At the PBEsol, with HSE06's band energies level, CuPN2 [I-42d] shows an acoustic-mode share of the resistance to electron transport, to the nearest 5 percent of 5 %, an electron transport relaxation time τe of 160 fs, a μe (best axis, full e–ph matrix elements) of 740 cm2/V·s, an abs(S) at ne = 10¹⁸ cm⁻³ (same model) of 320 μV K⁻¹, a DOS effective mass m*d of electrons with HSE06 band energies of 0.39 m_e and an acoustic-phonon share of the inverse hole mobility 1/μh (nearest 5%) of 10 %.

At the TASK level, monoclinic Zn₂Sr₂As₃ [C2/m] shows a calculated TASK band gap indirectness (E_dir − Eg) of 0.03 eV.